DFT results

gaseous TePhCl⁺, doublet, cation of: chloro(phenyl)tellurium | ωB97X-D3(BJ) | centre-to-ligand Te–C distance: 2.029 Å | r(Te-Cl): 2.254 Å | ∠C–Te–Cl: 100 deg